DFT results

Ag3La4Pd(110) (space group P4/mmm), 7.9 Å film by HSE06 => work function 2.89 eV
BaLa2Co (space group P-3m1) by PBEsol => ΔHf -0.04 eV atom⁻¹
Ga2SnY5 (space group Fmmm), Sb_Sn, 1 in 4 by r2SCAN => density of states N(E) averaged over approximately EF ± 0.4 eV 0.884 states/eV per atom
Co2Ti2Y(100) (space group I4/mmm), 4.1 Å film by BEEF-vdW => calculated band gap 0.00 eV
SrCdSbBr (space group R-3m), neutral Cd interstitial, 32-atom cell, from the pure elements by MACE-MPA-0 (machine-learned potential) (remark: doubtful: it includes the strain energy of another functional's geometry) => defect formation enthalpy ΔHf 1.26 eV
Al5RhZr (space group P4/mmm), Zn_Al (12-fold site), 10% Zn by r2SCAN => density of states N(E) averaged over approximately EF ± 0.4 eV 0.246 states/eV per atom
AlC4TiV2 (space group P-1), neutral v_C (next to 2 Al, 1 Ti and 3 V), 32-atom cell, from the pure elements by HSE06 (remark: doubtful: it includes the strain energy of another functional's geometry) => defect formation enthalpy ΔHf -0.60 eV
InGa3Al3Sb7 (space group Imm2), neutral Ga interstitial, 28-atom cell by HLE17 => calculated occupied-unoccupied gap 0.000 eV
AgAl3 (space group P4/nmm), (100) surface, 5.7 Å film by HSE06 => work function 4.21 eV
In3NSb2 (space group I-4m2) by r2SCAN => lattice parameter a 4.271 Å, unit cell dimension c 17.96 Å, theoretical density 6.102 g/cm3, mean distance to the closest neighbouring atom 2.550 Å, minimum distance between any two atoms 2.333 Å
Cr5V (space group Cmmm), neutral v_Cr (next to 8 Cr), 24-atom cell by optB88-vdW => density of states N(E) averaged over approximately EF ± 0.4 eV 0.831 states/eV per atom
KNCO (space group R3m), (11-20) surface, 12.5 Å film by HSE06 => EA 1.04 eV
CoAg2Cu3 (space group P-3m1), (10-10) surface, 4.6 Å film by HSE06 (remark: doubtful: the cells may be in different spin or electronic states, so their differences needn't come from the stated change) => magnetic moment 0.34 μB/atom
CCoZr(10-10) (space group P-62m), 20.6 Å film by LDA => density of states N(E) averaged over approximately EF ± 0.2 eV 0.779 states/eV per atom, spin polarization near the Fermi level 4.22 %, largest local spin magnetic moment μ_spin 0.461 μB
CoAl5 (space group I4/mcm), neutral Co vacancy, 24-atom cell, Al-rich by r2SCAN => defect formation enthalpy ΔHf 1.38 eV
Ga2S3(010) (space group Cm), 5.5 Å film by r2SCAN (remark: doubtful: it includes the strain energy of another functional's geometry) => surface energy σ 0.51 J/m²
CuO3V(010) (space group Cm), 9.4 Å film by HSE06 (remark: doubtful: it includes the strain energy of another functional's geometry) => surface energy σ 0.89 J/m²
Mg4CuIn (space group C2/c), (010) surface, 12.4 Å film by r2SCAN => work function 3.80 eV
Pt5In, (010) film, about 12 Å thick, with Ag for the outermost Pt by PBEsol => mean distance to the closest neighbouring atom 2.792 Å, thickness between the outermost atoms 10.15 Å, nearest-neighbor distance between a substituted site and the rest of the film 2.828 Å
Ge2Nb (space group P6_422), neutral Nb_Ge, 27-atom cell by PBEsol => density of states N(E) averaged over approximately EF ± 0.4 eV 0.392 states/eV per atom
VCrB2 (space group Amm2), neutral B vacancy (site 2 of 2), 28-atom cell, from the pure elements by PET-OMAD-S (machine-learned potential) => defect formation enthalpy ΔHf 2.35 eV
AuGaSc (space group P-6m2), neutral V_Sc (site 1 of 2), 36-atom cell, from the pure elements by HSE06 (remark: doubtful: it includes the strain energy of another functional's geometry) => defect formation enthalpy ΔHf 2.90 eV
O6Pb2TiZr (space group Pmm2) by r2SCAN => cell volume per atom 13.8 A^3/atom
FeLiO3(100) (space group Pnna), 9.5 Å film by PBEsol (remark: not the ground state) => calculated band gap 0.00 eV
F8MgSb2 (space group C2/m), atomically thin sheet, 2 layers by rVV10 (remark: doubtful) => CBM effective mass 3.31 m_0
MgCd2Hg2S5 (space group I-4m2), Sb substituting for Mg, 1 in 5 by r2SCAN => substitution energy E_sub 4.61 eV
Ta6TiW5 (space group Immm), neutral V_Ta (next to 1 Ti and 7 W), 24-atom cell by HSE06 => density of states N(E) averaged over approximately EF ± 0.4 eV 0.735 states/eV per atom
Ga2LaPd2Sc, (10-10)-cut slab, about 12 Å thick, with In for the outermost Ga by PBEsol => work function 4.37 eV
CaFH2Rb (space group P4/mmm) by r2SCAN => lattice parameter a 4.488 Å, unit cell dimension c 4.483 Å
K2AuCoO4 (space group Amm2), (010) surface, 11.1 Å film by HSE06 => largest local spin magnetic moment μ_spin 1.747 μB
GeSc2Te4(100) (space group I-4m2), 5.8 Å film by PBEsol => valence band maximum below the vacuum level 4.94 eV
TiSnSe4 (space group C2/m), sheet, 2 layers by TM => work function 5.84 eV